## Si vacancy near the SiO$_2$/Si$_{0.75}$Ge$_{0.25}$(110) interface (Si$_{0.75}$Ge$_{0.25}$ strained to Si), at a depth of 6.5 Å in the Si$_{0.75}$Ge$_{0.25}$ from interface 2, with 2 Ge + 2 Si as nearest neighbors
HSE results
remark: one site in one model; this method missed its lab check
energy of the 0/-1 transition level relative to the valence-band edge of Si$_{0.75}$Ge$_{0.25}$: 0.60 eV
(0/-1) charge transition level below the CBM of Si$_{0.75}$Ge$_{0.25}$: 0.30 eV
trap energy E$_T$ − E$_V$ for the 0/-1 transition, with respect to the a-SiO$_2$ valence band: 4.45 eV
E$_C$ − E$_t$ (0/-1, a-SiO$_2$): 3.02 eV

## Zn on Si's site near the interface of pseudomorphic Si0.75Ge0.25 on Si(001), in Si$_{0.75}$Ge$_{0.25}$, 2.0 Å from interface 1, bonded to 4 Si atoms
HSE results
remark: one site in one model; this method missed its lab check
energy of the 0/-1 transition level relative to the valence-band edge of Si$_{0.75}$Ge$_{0.25}$: 0.05 eV
(0/-1) charge transition level below the CBM of Si$_{0.75}$Ge$_{0.25}$: 0.86 eV
(0/-1) charge transition level above the Si VBM: 0.31 eV
separation of the Si conduction-band bottom from the 0/-1 charge-state transition level, E$_{CBM}$ − ε: 0.81 eV
energy of the -1/-2 transition level relative to the valence-band edge of Si$_{0.75}$Ge$_{0.25}$: 0.40 eV
(-1/-2) charge transition level below the CBM of Si$_{0.75}$Ge$_{0.25}$: 0.51 eV